{"formula": "orthorhombic Pb4Sn3S7", "sg": "No. 44", "xc": "mBEEF", "computed width of the largest electronic gap close to EF [eV]": 0.240, "computed energy gap between occupied and unoccupied states [eV]": 0.240}
{"formula": "orthorhombic CuC2N3", "sg": "No. 63", "case": "Cu-site Fe (Fe_{Cu}), 1 of 6 replaced", "xc": "DFT (LDA)", "remark": "doubtful", "net μ_spin per cell [μ_B]": 3, "maximum site-projected spin moment [μ_B]": 2.917}
{"formula": "cubic WFe3(1 1 1)", "sg": "No. 221", "case": "6.2 Å thick", "xc": "DFT (LDA)", "near-Fermi-level density of states (DOS, window half-width ≈ 0.2 eV) [states/eV per atom]": 1.338, "spin polarisation in the vicinity of the Fermi level [%]": -0.42, "maximum site-projected spin moment [μ_B]": 0.865}
{"formula": "monoclinic In5Ga3Se8", "sg": "No. 6", "case": "Se-site S (S_{Se}) (site 8 of 8), x_S = 12.5%", "xc": "r²SCAN+D3(BJ)", "cell parameter a [Å]": 6.753, "lattice parameter b [Å]": 3.894, "unit-cell parameter c [Å]": 16.56, "average distance from the dopant site to its 3 nearest neighbors [Å]": 2.522, "ΔV_atom/V_atom [%]": -1.431}
{"formula": "orthorhombic TlIn4I5(1 0 0)", "sg": "No. 71", "case": "7.2 Å thick", "xc": "DFT-PBEsol", "surface formation energy [J m⁻²]": 0.19}
{"formula": "cubic PdAl", "sg": "No. 198", "case": "Pd-site Li (Li_{Pd}), 1 of 16 replaced", "xc": "DFT-HSE06", "remark": "doubtful", "ΔE_sub [eV]": 1.48}
{"formula": "Mo2Si3C5", "sg": "Imm2", "xc": "DFT-PBEsol", "near-Fermi-level density of states (DOS, window half-width ≈ 0.2 eV) [states/eV per atom]": 0.454}
{"formula": "trigonal Sr2CN2F2(11-20)", "sg": "No. 164", "case": "10.0 Å thick", "xc": "DFT-r2SCAN", "surface formation energy [J m⁻²]": 0.62}
{"formula": "PtTe2", "sg": "P-3m1", "case": "Hf substituting for Pt, 1 in 9", "xc": "DFT-r2SCAN", "remark": "doubtful: it includes the strain energy of another functional's geometry", "ΔE_sub [eV]": -0.28}
{"formula": "orthorhombic Ca2VO3", "sg": "No. 71", "case": "O-site Cl (Cl_{O}) (site 1 of 2), 1 of 24 replaced", "xc": "r²SCAN+D3(BJ)-ATM", "ΔE_sub [eV]": 5.09}
{"formula": "orthorhombic Hf2ZrCrN4", "sg": "No. 47", "xc": "TM", "net magnetization [Bohr magnetons per atom]": 0.33}
{"formula": "rhombohedral TlTaF6", "sg": "No. 148", "case": "Tl-site Pb (Pb_{Tl}), 1 of 4 replaced", "xc": "DFT-r2SCAN", "computed width of the largest electronic gap close to EF [eV]": 4.673, "computed energy gap between occupied and unoccupied states [eV]": 0.000}
{"formula": "orthorhombic ZrSnSe4", "sg": "No. 44", "case": "sheet, 2L", "xc": "DFT (LDA)", "remark": "doubtful", "work function [eV]": 5.46}
{"formula": "tetragonal FrK2NbO4", "sg": "No. 121", "xc": "DFT-PBEsol", "formation energy [eV per atom]": -2.20}
{"formula": "B20 CrGe(0 0 1)", "case": "9.4 Å thick", "xc": "DFT-PBEsol", "remark": "doubtful", "work function [eV]": 4.35}
{"formula": "monoclinic BaAg2SiSe2Te2(1 0 0)", "sg": "No. 5", "case": "14.7 Å thick", "xc": "SevenNet-l3i5 (machine-learned potential)", "surface formation energy [J m⁻²]": 0.12}
{"formula": "rhombohedral BaCoF6", "sg": "No. 166", "xc": "DFT-r2SCAN", "cell parameter a [Å]": 7.384, "unit-cell parameter c [Å]": 7.115, "ρ_calc [g/cm³]": 4.601, "mean nearest-neighbour (NN) spacing [Å]": 1.966, "smallest interatomic separation [Å]": 1.850}
{"formula": "monoclinic MgZnSSe", "sg": "No. 6", "xc": "PET-OMat-S (machine-learned potential)", "highest phonon frequency at q = 0 for the cell used in the calculation [cm⁻¹]": 340.3, "formation energy referenced to the Pmn21 phases of Zn2SSe and Mg2SSe [meV per atom]": 12.42}
{"formula": "Hg3S2F2", "sg": "I213", "case": "O substituting for F, 25% O", "xc": "WC", "net μ_spin per cell [μ_B]": 1, "maximum site-projected spin moment [μ_B]": 0.530}
{"formula": "monoclinic Ge3Si", "sg": "No. 11", "case": "Ge-site Sb (Sb_{Ge}) (site 4 of 6), 1 of 24 replaced", "xc": "DFT-PBEsol", "ΔE_sub [eV]": 0.76}
{"formula": "tetragonal Mg2Pd3Zn(1 1 0)", "sg": "No. 123", "case": "4.2 Å thick", "xc": "DFT-HSE06", "remark": "doubtful: it includes the strain energy of another functional's geometry", "surface formation energy [J m⁻²]": 1.19}
{"formula": "rhombohedral NaLi2MoF6", "sg": "No. 148", "case": "F-site O (O_{F}), 1 of 24 replaced", "xc": "DFT-PBEsol", "net μ_spin per cell [μ_B]": 11, "maximum site-projected spin moment [μ_B]": 1.912}
{"formula": "tetragonal MnGaSn(0 0 1)", "sg": "No. 139", "case": "6.1 Å thick", "xc": "DFT (LDA)", "remark": "doubtful", "work function [eV]": 4.84}
{"formula": "orthorhombic SnGe5(1 0 0)", "sg": "No. 36", "case": "H-capped slab of thickness 12.3 Å", "xc": "HISS", "computed bandgap energy [eV]": 1.62}